PBEsol on r2SCAN geometries predicts that ruthenium at the rhodium position in cubic rhodium aluminide (space group #221) (remark: not checked against measurements) has a solution energy of Ru relative to bulk Ru and bulk Rh of 0.38 eV.
r2SCAN+rVV10 on rescaled r2SCAN geometries predicts that helium trapped by the silicon vacancy in orthorhombic zirconium disilicide (space group #63) (lowest of the inequivalent Si sites, He coordinated by 4 Zr and 6 Si, vacancy formation included, He from He gas, removed Si referenced to the pure element) (remark: not checked against measurements) has a dissolution energy neglecting zero-point vibrations of 2.24 eV and a dissolution energy with r2SCAN zero-point correction of 2.30 eV.
r2SCAN predicts that In on Si's site in IrSi (space group Pnma) (rich limits set by the pure elements or spontaneous vacancies, ignoring other compounds) (remark: not checked against measurements) has an In impurity formation energy in the Ir-rich limit, referenced to bulk In of 0.43 eV and an In impurity formation energy in the Si-rich limit, referenced to bulk In of 1.89 eV.
PBEsol on r2SCAN geometries gives Cr on Mo's site in MoC (space group P-6m2) (rich limits set by the pure elements or spontaneous vacancies, ignoring other compounds) (remark: not checked against measurements) a Cr impurity formation energy in the Mo-rich limit, referenced to bulk Cr of 0.67 eV and a Cr impurity formation energy in the C-rich limit, referenced to bulk Cr of 0.22 eV.
PBEsol on r2SCAN geometries gives interstitial Ag in amorphous Zr2Al2O7 (charge state q = +1, electron chemical potential at midgap, average over the cells' most stable sites) (remark: not checked against measurements; a learned potential made the glass) a heat of solution relative to bulk Ag of 1.72 eV and an E_sol (ref. free Ag atom) of -1.37 eV.
PBEsol on r2SCAN geometries predicts that magnesium at an interstitial site in orthorhombic titanium monosilicide (space group #62) (remark: not checked against measurements; it pushes an atom of Si off its site) has a heat of solution of Mg from bulk magnesium of 5.55 eV.
RPBE on r2SCAN geometries gives zirconium at the molybdenum position in tetragonal molybdenum disilicide (space group #139) (element-rich limits at μi = μi(pure element) or where a vacancy formation energy reaches zero, other compounds neglected) (remark: not checked against measurements; may not be converged with the cell's size) a Zr impurity formation energy in the Mo-rich limit, referenced to bulk Zr of 1.06 eV and a Zr impurity formation energy in the Si-rich limit, referenced to bulk Zr of -0.33 eV.
r2SCAN gives palladium at an interstitial site in cubic nickel disilicide (space group #225) (remark: not checked against measurements; it pushes an atom of Ni off its site) a heat of solution of Pd from bulk palladium of 1.78 eV.
r2SCAN+rVV10 predicts that one CH4 molecule in TiSi2O6 in non-crystalline form (min.-energy site, 1 cell, d(center–nearest atom) = 2.75 Å in pristine glass, min. contact d(H···O) = 2.48 Å) (remark: not checked against measurements; a learned potential made the glass; bonds of the glass change; counted from a lower form of the glass) has an insertion energy (from the gas phase, negative when bound) of 0.00 eV and a zero-point vibrational energy (ZPVE) correction to the solution energy of 0.10 eV.
r2SCAN gives C trapped at a vacancy of Mo in MoP (space group P-6m2) (C next to 3 P and 1 Mo, including the vacancy's formation, C taken from CH4 with release of H2, removed Mo referred to the pure element) (remark: not checked against measurements) a dissolution energy neglecting zero-point vibrations of 5.82 eV and a heat of solution with zero-point correction of 5.28 eV.
r2SCAN gives an extra In atom in amorphous Y2O3 (charge +1, Fermi level at mid-gap, mean over cells' lowest sites) (remark: not checked against measurements; a learned potential made the glass; the glass settled further in some cells) a heat of solution relative to bulk In of 0.38 eV and an E_sol (ref. free In atom) of -2.02 eV.
DD-PBE0 on r2SCAN geometries predicts that an extra W atom in amorphous Al3O3N (charge +1, Fermi level at mid-gap, mean over cells' lowest sites) (remark: not checked against measurements; a learned potential made the glass) has an E_sol (ref. free W atom) of -3.05 eV.
r2SCAN+rVV10 on r2SCAN geometries gives interstitial Mn in amorphous InGaZnO4 (charge state q = +4, electron chemical potential at midgap, average over the cells' most stable sites) (remark: not checked against measurements; a learned potential made the glass) a heat of solution relative to bulk Mn of -3.79 eV and an E_sol (ref. free Mn atom) of -7.25 eV.
PBEsol on r2SCAN geometries gives cadmium at an interstitial site in orthorhombic nickel monosilicide (space group #62) (remark: not checked against measurements; it pushes an atom of Ni off its site) a heat of solution of Cd from bulk cadmium of 3.47 eV.
PBEsol on r2SCAN geometries gives interstitial La in densified vitreous SiO2 (charge state q = +2, electron chemical potential at midgap, average over the cells' most stable sites) (remark: not checked against measurements; the glass is a bond-switching model) a heat of solution relative to bulk La of -0.51 eV and an E_sol (ref. free La atom) of -5.26 eV.
r2SCAN predicts that interstitial Co in amorphous Hf2Si2O5N2 (charge state q = +3, electron chemical potential at midgap, average over the cells' most stable sites) (remark: not checked against measurements; a learned potential made the glass; charge or spin leaves the guest in some cells) has a heat of solution relative to bulk Co of 2.99 eV and an E_sol (ref. free Co atom) of -1.64 eV.
RPBE on r2SCAN geometries predicts that titanium at the silicon position in orthorhombic rhodium silicide (space group #62) (element-rich limits at μi = μi(pure element) or where a vacancy formation energy reaches zero, other compounds neglected) (remark: not checked against measurements) has a Ti impurity formation energy in the Rh-rich limit, referenced to bulk Ti of -0.60 eV and a Ti impurity formation energy in the Si-rich limit, referenced to bulk Ti of 0.98 eV.
HSE06 on r2SCAN geometries gives interstitial La in amorphous SnO2 (charge state q = +3, electron chemical potential at midgap, average over the cells' most stable sites) (remark: not checked against measurements; a learned potential made the glass) an E_sol (ref. free La atom) of -14.61 eV.
PBEsol on r2SCAN geometries predicts that interstitial Ni in amorphous Ta3N5 (charge state q = +2, electron chemical potential at midgap, average over the cells' most stable sites) (remark: not checked against measurements; a learned potential made the glass; an electronic state is unsure; this method may prefer other sites) has a heat of solution relative to bulk Ni of -0.36 eV and an E_sol (ref. free Ni atom) of -5.82 eV.
optB86b-vdW on r2SCAN geometries predicts that V on Si's site in Ti5Si3 (space group P63/mcm) (remark: not checked against measurements) has a solution energy of V relative to bulk V and bulk Si of 2.93 eV.
RPBE on rescaled r2SCAN geometries gives H trapped at a vacancy of Si in NbSi2 (space group P6222) (H next to 1 Si and 1 Nb, including the vacancy's formation, H taken from H2 gas, removed Si referred to the pure element) (remark: not checked against measurements) a dissolution energy neglecting zero-point vibrations of 2.37 eV and a dissolution energy with r2SCAN zero-point correction of 2.42 eV.
r2SCAN+rVV10 on rescaled r2SCAN geometries predicts that sulfur at an interstitial site in cubic zirconium mononitride (space group #225) (ground-state site, S displaces host N from its site, 6-fold Zr coordination, ejected N off the lattice, S supplied by H2S, H2 released) (remark: not checked against measurements; the lowest interstitial has a host atom off its site, which may take a high barrier to reach; in the undisturbed crystal it would dissolve less, bind to vacancies much more strongly and perhaps move faster; the small cell strains the interstitial, raising its energy) has a dissolution energy neglecting zero-point vibrations of 5.14 eV and a dissolution energy with r2SCAN zero-point correction of 5.08 eV.
DD-PBE0 on r2SCAN geometries predicts that an extra Ir atom in borophosphosilicate glass with three B and two P to 14 Si (charge +1, Fermi level at mid-gap, mean over cells' lowest sites) (remark: not checked against measurements; the glass is a bond-switching model) has an E_sol (ref. free Ir atom) of -2.19 eV.
RPBE on r2SCAN geometries predicts that niobium at an interstitial site in cubic hafnium mononitride (space group #225) (remark: not checked against measurements) has a heat of solution of Nb from bulk niobium of 10.61 eV.